Computed values

With r2SCAN+rVV10//rev-vdW-DF2, we obtain for the reaction Rh(acac)(cod)* → Rh(CH3C(O)CHC(CH2)O)(cod)* + H* on Rh(111) precovered with 5.1 H per nm² (1.57 nm² cell, acac: acetylacetonate, cod: 1,5-cyclooctadiene) (remark: the same calculation in rev-vdW-DF2 missed its lab check on clean surfaces' barriers; any barrier to entering the layer is left out; the slab's lower magnetic state isn't used) an apparent activation barrier, referenced to the gas-phase reactant of -2.90 eV.

With rev-vdW-DF2, we obtain for the band of the Al-O stretch of OH bonded to two Al and Hf (mixed with the motion of the slab's own bonds; Hf-O stretch of OH bonded to Hf; one mode per cell) at the reacting site after the step O-HfCl3* + H2O → O-HfCl2(OH)* + HCl (earlier: HfCl4 binds at O-H and loses Cl as HCl) on (0001)-oriented α-Al2O3 with a hydroxylated surface (15.3 bridging OH sites/nm²) (in-plane cell area of 1.4 nm²) (remark: such values missed their lab check in r2SCAN+rVV10; the product may have lower forms; less sure, as it couples to atoms that were held) an ω_harm of 636 1/cm.

Calculations on the reaction O-H* + Ge2H6 → O-GeH3* + GeH4 on a-SiO2 slab with 4.1 surface OH per nm² (A = 1.45 nm² per cell) with optB88-vdW//r2SCAN+rVV10 (remark: not checked against measurements; one patch of a glass that a learned potential made; the slab has a lower form) yield an energy change of reaction from isolated reactants to adsorbed products of -0.60 eV, an E(separated products) − E(separated reactants) of -0.17 eV and a gaseous product desorption energy of 0.43 eV.

With DFT-HSE06, we obtain for a carbon interstitial (C_i) in 4H-SiC (total magnetic moment 0 μB for q = +2 and 1 μB for q = +1) (remark: such values missed their lab check) a 0 K emission peak width (FWHM) for capture of a CBM electron by the +2 charge state of 0.41 eV.